When Cs8AgAu3Bi4 (space group C2/m) is calculated with PBE0 (remark: doubtful: it includes the strain energy of another functional's geometry), the ΔE_mix vs. Cmcm Cs₂AuBi and Cmcm Cs₂AgBi is 0.831 meV atom⁻¹.